DFT results

compound & symmetry & theory & result \\
\hline
orthorhombic SnRh4Sb & Pmn2_1 & r²SCAN & vF (rms) 2.32 10⁵ m/s; a-axis plasma energy ħω_p 2.49 eV; b-axis plasma frequency 2.42 eV; ωp (E ∥ c) 2.95 eV \\
monoclinic La4C5Cl2 & C2/m & r²SCAN & vF (rms) 3.99 10⁵ m/s; a-axis plasma energy ħω_p 2.57 eV; b-axis plasma frequency 2.89 eV; ωp (E ∥ c) 2.61 eV \\
Ba2Ta3O9 & P-3m1 & r²SCAN & vF (rms) 6.00 10⁵ m/s; a-axis plasma energy ħω_p 3.41 eV; b-axis plasma frequency 3.41 eV; ωp (E ∥ c) 3.36 eV \\
orthorhombic Hf3SiC & Cmcm & r²SCAN & vF (rms) 4.66 10⁵ m/s; a-axis plasma energy ħω_p 5.28 eV; b-axis plasma frequency 3.21 eV; ωp (E ∥ c) 3.29 eV \\
monoclinic MgBa2Na6 & C2/m & r²SCAN & vF (rms) 4.40 10⁵ m/s; a-axis plasma energy ħω_p 2.51 eV; b-axis plasma frequency 2.41 eV; ωp (E ∥ c) 2.35 eV \\
GaTi2C MAX phase & - & r²SCAN & vF (rms) 4.97 10⁵ m/s; a-axis plasma energy ħω_p 4.55 eV; b-axis plasma frequency 4.55 eV; ωp (E ∥ c) 1.96 eV \\
orthorhombic Ga3Y3Si & Imm2 & r²SCAN & vF (rms) 4.48 10⁵ m/s; a-axis plasma energy ħω_p 3.87 eV; b-axis plasma frequency 2.91 eV; ωp (E ∥ c) 2.74 eV \\
MgHf2N3 & Immm & r²SCAN & vF (rms) 8.36 10⁵ m/s; a-axis plasma energy ħω_p 5.92 eV; b-axis plasma frequency 4.58 eV; ωp (E ∥ c) 5.41 eV \\
rhombohedral NbZr3C4 & R-3m & r²SCAN & vF (rms) 5.62 10⁵ m/s; a-axis plasma energy ħω_p 4.21 eV; b-axis plasma frequency 4.21 eV; ωp (E ∥ c) 3.84 eV \\
orthorhombic SnGaPd4 & Pmn2_1 & r²SCAN & vF (rms) 6.21 10⁵ m/s; a-axis plasma energy ħω_p 4.59 eV; b-axis plasma frequency 3.39 eV; ωp (E ∥ c) 3.27 eV \\
orthorhombic Ti3S & Cmcm & r²SCAN & vF (rms) 2.35 10⁵ m/s; a-axis plasma energy ħω_p 2.52 eV; b-axis plasma frequency 2.36 eV; ωp (E ∥ c) 2.53 eV \\
orthorhombic Sn2CuSr & Cmcm & r²SCAN & vF (rms) 7.99 10⁵ m/s; a-axis plasma energy ħω_p 5.48 eV; b-axis plasma frequency 2.32 eV; ωp (E ∥ c) 5.38 eV \\
rhombohedral ordered Hf0.25Zr0.75N & R-3m & r²SCAN & vF (rms) 9.56 10⁵ m/s; a-axis plasma energy ħω_p 8.09 eV; b-axis plasma frequency 8.09 eV; ωp (E ∥ c) 7.53 eV \\
monoclinic Pt5Se4 & P2_1/c & r²SCAN & vF (rms) 4.84 10⁵ m/s; a-axis plasma energy ħω_p 3.48 eV; b-axis plasma frequency 3.40 eV; ωp (E ∥ c) 2.81 eV \\
tetragonal Ga3Ti2 & P4/m & r²SCAN & vF (rms) 3.87 10⁵ m/s; a-axis plasma energy ħω_p 3.88 eV; b-axis plasma frequency 3.88 eV; ωp (E ∥ c) 2.93 eV \\
delta-WC & - & r²SCAN & vF (rms) 5.42 10⁵ m/s; a-axis plasma energy ħω_p 3.16 eV; b-axis plasma frequency 3.16 eV; ωp (E ∥ c) 3.15 eV \\
D022 Ga3Hf & - & r²SCAN & vF (rms) 9.05 10⁵ m/s; a-axis plasma energy ħω_p 5.71 eV; b-axis plasma frequency 5.71 eV; ωp (E ∥ c) 5.12 eV \\
hexagonal Re2N & P6_3/mmc & r²SCAN & vF (rms) 6.33 10⁵ m/s; a-axis plasma energy ħω_p 5.69 eV; b-axis plasma frequency 5.69 eV; ωp (E ∥ c) 4.84 eV \\
tetragonal Th5BS4 & I4/m & r²SCAN & vF (rms) 5.59 10⁵ m/s; a-axis plasma energy ħω_p 3.64 eV; b-axis plasma frequency 3.64 eV; ωp (E ∥ c) 5.01 eV \\
rhombohedral Ge3Te4 & R-3m & r²SCAN & vF (rms) 5.68 10⁵ m/s; in-plane ⟨ωp⟩ (r2SCAN) 4.45 eV \\
orthorhombic PbCo2Zr2 & Cmmm & r²SCAN & vF (rms) 3.28 10⁵ m/s; a-axis plasma energy ħω_p 3.12 eV; b-axis plasma frequency 2.06 eV; ωp (E ∥ c) 4.12 eV \\
orthorhombic RuSc3C4 & Immm & r²SCAN & vF (rms) 3.38 10⁵ m/s; a-axis plasma energy ħω_p 2.88 eV; b-axis plasma frequency 3.62 eV; ωp (E ∥ c) 1.70 eV \\
AgCd3 & P-6m2 & r²SCAN & vF (rms) 13.71 10⁵ m/s; a-axis plasma energy ħω_p 7.77 eV; b-axis plasma frequency 7.77 eV; ωp (E ∥ c) 7.72 eV \\
Mo2OsB2 & Pnnm & r²SCAN & vF (rms) 3.24 10⁵ m/s; a-axis plasma energy ħω_p 3.21 eV; b-axis plasma frequency 3.70 eV; ωp (E ∥ c) 4.33 eV \\
Ba3Pb2BiO9 & P-1 & r²SCAN & vF (rms) 8.69 10⁵ m/s; a-axis plasma energy ħω_p 2.88 eV; b-axis plasma frequency 3.01 eV; ωp (E ∥ c) 2.69 eV \\
C15 Pt2Sr & - & r²SCAN & vF (rms) 4.66 10⁵ m/s; a-axis plasma energy ħω_p 4.44 eV; b-axis plasma frequency 4.44 eV; ωp (E ∥ c) 4.44 eV \\
orthorhombic InCu3 & Pmmn & r²SCAN & vF (rms) 10.75 10⁵ m/s; a-axis plasma energy ħω_p 8.70 eV; b-axis plasma frequency 7.74 eV; ωp (E ∥ c) 8.22 eV \\
cubic NbO & Pm-3m & r²SCAN & vF (rms) 6.18 10⁵ m/s; a-axis plasma energy ħω_p 5.25 eV; b-axis plasma frequency 5.25 eV; ωp (E ∥ c) 5.25 eV \\
orthorhombic AuSr3 & Cmcm & r²SCAN & vF (rms) 3.79 10⁵ m/s; a-axis plasma energy ħω_p 2.48 eV; b-axis plasma frequency 3.15 eV; ωp (E ∥ c) 3.28 eV \\
cubic AlPtSc4 & F-43m & r²SCAN & vF (rms) 1.33 10⁵ m/s; a-axis plasma energy ħω_p 1.30 eV; b-axis plasma frequency 1.30 eV; ωp (E ∥ c) 1.30 eV \\
orthorhombic V3Ti & Cmmm & r²SCAN & vF (rms) 2.69 10⁵ m/s; a-axis plasma energy ħω_p 4.63 eV; b-axis plasma frequency 4.46 eV; ωp (E ∥ c) 3.11 eV \\
AlNb2C MAX phase & - & r²SCAN & vF (rms) 5.71 10⁵ m/s; a-axis plasma energy ħω_p 5.57 eV; b-axis plasma frequency 5.57 eV; ωp (E ∥ c) 2.43 eV \\